With HSE06, we obtain for orthorhombic GdCuO2 (Pnma, no. 62) a computed minimum direct energy gap of 3.66 eV and a computed Eg (with SOC) of 3.65 eV.
Calculations on zinc-blende beryllium telluride with HSE06 yield a computed minimum direct energy gap of 4.49 eV and a computed Eg (with SOC) of 2.38 eV. As measured, it has a smallest direct gap of 4.2 eV and a band gap of 2.8 eV (zinc blende, 300 K, indirect, optical reflection).
Calculations on rhombohedral YAgO2 (R-3m, no. 166) with r2SCANh yield a computed minimum direct energy gap of 4.24 eV, a computed Eg (with SOC) of 3.62 eV, a ρ of 5.78 g/cm3 and an E_compound − E_competing phases of -10 meV/atom.
Calculations on rhombohedral ordered RuSe1.5S0.5 (R-3, no. 148) with HSE06 yield a computed minimum direct energy gap of 1.40 eV.
With HSE06, we obtain for tetragonal Zn5BeSe4Br4 (P-42m, no. 111) a computed minimum direct energy gap of 3.48 eV, a ρ of 4.25 g/cm3 and an E_compound − E_competing phases of 24 meV/atom.
With HSE06, we obtain for monoclinic NaLa2Ga3GeAs4O2 (P21/m, no. 11) a computed minimum direct energy gap of 0.75 eV, a ρ of 5.32 g/cm3 and an E_compound − E_competing phases of 4 meV/atom.
Calculations on PaMgCAs (P4/nmm) with HSE06 yield a computed minimum direct energy gap of 1.22 eV.
With HSE06, we obtain for K3SbTe3 (P213) a computed minimum direct energy gap of 2.40 eV.
Calculations on VO2F (Cc) with r2SCAN yield a computed minimum direct energy gap of 1.87 eV.
Calculations on rhombohedral Mg3BiSb (R3m, no. 160) with HSE06+D3 yield a computed minimum direct energy gap of 0.99 eV, a ρ of 4.96 g/cm3 and an E_compound − E_competing phases of 53 meV/atom.
With HSE06, we obtain for Mg(OH)Br (P63mc) a computed minimum direct energy gap of 4.09 eV.
With r2SCAN+U, we obtain for ScAl2MoO6 (R-3m) a computed minimum direct energy gap of 2.96 eV and a computed Eg (with SOC) of 2.80 eV.